Simulation summary

Formula	Method	Remark	Valence band offset (4H-SiC relative to Nb₀.₆Sc₀.₄O₂.₁) [eV]
a-Nb₀.₆Sc₀.₄O₂.₁ on top of 4H-SiC	r2SCAN with hybrid band edges	a learned potential made the glass	2.37